Computed values

We ran HSE06 on ordered InTe₀.₅Se₀.₅ (R3m) and found that its calculated VBM–CBM gap is 0.9 eV.
When Sr₃VO₅ (strontium vanadium oxide) (P42₁2) is calculated with r2SCAN, the calculated VBM–CBM gap is 0.5 eV.
We ran DD-r2SCANH with spin-orbit coupling on CsAcTa2O7 (P4/mmm) and found that its calculated VBM–CBM gap is 5.0 eV.
When Nb₄S₉ (niobium sulfide) (P3m1) is calculated with r2SCAN+rVV10, the calculated VBM–CBM gap is 0.0 eV.